DFT results

Within LAK on r2SCAN geometries, an In atom (bonded to 5 O; to 6 O without the defect; 2.92 Å from the defect) at interstitial H (charge -1; as a hydroxyl; nearest metals Ga at 2.4 Å, In at 2.4 Å, In at 2.7 Å, Ga at 2.9 Å and In at 2.9 Å) in amorphous oxide with a metal composition of In:Ga:Zn = 5:1:3 (remark: such values missed their lab check, which had only other elements; a learned potential made the glass; the structure isn't a minimum in HSE06; metals trap two of the electrons, and in HSE06 such forms are almost never as stable as charge +1; includes a lasting rearrangement of the glass) is found to have a C_Q(¹¹⁵In) of -277 MHz. Within DFT-r2SCAN, an In atom (bonded to 5 O at 2.04 to 2.19 Å) in amorphous In-Ga-Zn oxide (In:Ga:Zn = 4:2:3) (defect-free, quenched sample 2) (remark: such values missed their lab check, which had only other elements; a learned potential made the glass) is found to have a C_Q(¹¹⁵In) of 215 MHz and a quadrupole asymmetry parameter η of 0.20. Within HSE06 on r2SCAN geometries, an In atom (with a share of the trapped electrons; neighbours O at 2.19, 2.20, 2.23 and 2.28 Å; nearest metal Zn at 2.91 Å; 1.93 Å from the defect) at an O vacancy (charge 0; the missing O was bonded to 3 In; nearest metals In at 1.8 Å, In at 1.9 Å, In at 2.3 Å, Zn at 3.1 Å and Zn at 3.2 Å) in a-InZnO (In:Zn = 1:5) (remark: such values missed their lab check, which had only other elements; a learned potential made the glass) is found to have a C_Q(¹¹⁵In) of 314 MHz and a quadrupole asymmetry parameter η of 0.16. Within HSE06 on r2SCAN geometries, an In atom (bonded to 5 O at 2.07 to 2.29 Å) in a-InGaO (In:Ga = 3:1) (quenched structure 4, no defects) (remark: such values missed their lab check, which had only other elements; a learned potential made the glass) is found to have a C_Q(¹¹⁵In) of 144 MHz. An In atom (bonded to 6 O at 2.05 to 2.56 Å) in amorphous oxide with a metal composition of In:Ga:Zn = 2:1:1 (quenched structure 2, no defects) was studied in r2SCAN with semicore states (remark: such values missed their lab check, which had only other elements; a learned potential made the glass), where its C_Q(¹¹⁵In) equals 290 MHz. Within DFT-r2SCAN, an In atom (bonded to 5 O; 3.35 Å from the defect) at an O vacancy (charge +2; the missing O was bonded to 2 Ga and 1 Zn; nearest metals Ga at 1.7 Å, Zn at 1.9 Å, Ga at 1.9 Å, Zn at 3.3 Å and In at 3.3 Å) in amorphous In-Ga-Zn oxide (In:Ga:Zn = 1:1:2) (remark: such values missed their lab check, which had only other elements; a learned potential made the glass; the structure isn't a minimum in HSE06; includes a lasting rearrangement of the glass) is found to have a C_Q(¹¹⁵In) of -396 MHz and a quadrupole asymmetry parameter η of 0.29. An In atom (bonded to 5 O; to 6 O without the defect; 2.49 Å from the defect) at an O vacancy holding two H (charge 0; as two H on metals; the missing O was bonded to 1 In, 1 Ga and 1 Zn; nearest metals Ga at 1.9 Å, Zn at 2.3 Å, In at 2.5 Å, Ga at 2.8 Å and Ga at 3.1 Å) in a-InGaZnO₄ was studied in LAK on r2SCAN geometries (remark: such values missed their lab check, which had only other elements; a learned potential made the glass; includes a lasting rearrangement of the glass), where its C_Q(¹¹⁵In) equals 252 MHz. An In atom (with a share of the trapped electrons; neighbours O at 2.11, 2.15, 2.16 and 2.16 Å; nearest metal In at 3.05 Å; 1.97 Å from the defect) at an O vacancy (charge 0; the missing O was bonded to 4 In; nearest metals In at 2.0 Å, In at 2.0 Å, In at 2.5 Å, In at 3.0 Å and Zn at 3.4 Å) in amorphous oxide with a metal composition of In:Ga:Zn = 10:1:1 was studied in DFT-r2SCAN (remark: such values missed their lab check, which had only other elements; a learned potential made the glass; it may ionize in a larger cell), where its C_Q(¹¹⁵In) equals -179 MHz and its quadrupole asymmetry parameter η equals 0.63. Within HSE06 on r2SCAN geometries, an In atom (bonded to 6 O at 2.05 to 2.49 Å) in amorphous In-Ga-Zn oxide (In:Ga:Zn = 1:2:1) (defect-free, quenched sample 4) (remark: such values missed their lab check, which had only other elements; a learned potential made the glass) is found to have a C_Q(¹¹⁵In) of 217 MHz. Within HSE06 on r2SCAN geometries, an In atom (bonded to 6 O; to 5 O without the defect; 3.68 Å from the defect) at an O vacancy holding one H (charge -1; as H on metal; the missing O was bonded to 2 In and 2 Zn; nearest metals Zn at 2.0 Å, Zn at 2.1 Å, In at 2.1 Å, In at 2.3 Å and In at 3.7 Å) in amorphous oxide with a metal composition of In:Ga:Zn = 5:1:6 (remark: such values missed their lab check, which had only other elements; a learned potential made the glass; metals trap two of the electrons, and in HSE06 such forms are almost never as stable as charge +1; includes a lasting rearrangement of the glass) is found to have a C_Q(¹¹⁵In) of -316 MHz. An In atom (bonded to 6 O; 3.53 Å from the defect) at interstitial H (charge -1; as H on metal; nearest metals Zn at 1.7 Å, In at 1.9 Å, In at 2.8 Å, Zn at 3.0 Å and Zn at 3.2 Å) in amorphous oxide with a metal composition of In:Ga:Zn = 3:1:2 was studied in LAK on r2SCAN geometries (remark: such values missed their lab check, which had only other elements; a learned potential made the glass; usually not the lowest form at this charge; includes a lasting rearrangement of the glass), where its C_Q(¹¹⁵In) equals 83 MHz. An In atom (bonded to 5 O; to 6 O without the defect; 2.51 Å from the defect) at an O vacancy (charge 0; the missing O was bonded to 3 In and 1 Zn; nearest metals Zn at 1.8 Å, In at 2.0 Å, In at 2.5 Å, In at 2.7 Å and Zn at 2.8 Å) in a-InZnO (In:Zn = 1:1) was studied in DFT-r2SCAN (remark: such values missed their lab check, which had only other elements; a learned potential made the glass; the sign means little, as η is near 1), where its C_Q(¹¹⁵In) equals 159 MHz and its quadrupole asymmetry parameter η equals 0.99.